Simulation summary

LaRhC2 (Cc) | DFT-r2SCAN | C–C nearest-neighbor distance 1.35 Å | Rh–C nearest-neighbor distance 2.07 Å | La–C nearest-neighbor distance 2.84 Å
tetragonal Y5RuIn4 (#123) | DFT-r2SCAN | Y–Ru nearest-neighbor distance 2.96 Å | Y–In nearest-neighbor distance 3.25 Å
orthorhombic Pd3CrO6 (#65) | DFT-r2SCAN | Pd–O nearest-neighbor distance 1.96 Å | Cr–O nearest-neighbor distance 2.02 Å
monoclinic CaPbInCl5 (#15) | r2SCAN+rVV10 | Ca–Cl nearest-neighbor distance 2.72 Å | Pb–Cl nearest-neighbor distance 2.72 Å | In–Cl nearest-neighbor distance 3.04 Å
monoclinic Ca8PdIn2 (#12) | DFT-r2SCAN | Ca–Pd nearest-neighbor distance 2.97 Å | Ca–In nearest-neighbor distance 3.22 Å
cubic ScFe4P12 (#204) | DFT-r2SCAN | Fe–P nearest-neighbor distance 2.22 Å | Sc–P nearest-neighbor distance 2.94 Å
RbCoVSe3 (P21/m) | DFT-r2SCAN | Co–Se nearest-neighbor distance 2.32 Å | V–Se nearest-neighbor distance 2.53 Å | Rb–Se nearest-neighbor distance 3.37 Å
Ru2TeSe3 (Pm) | r2SCAN+rVV10 | Ru–Se nearest-neighbor distance 2.37 Å | Ru–Te nearest-neighbor distance 2.66 Å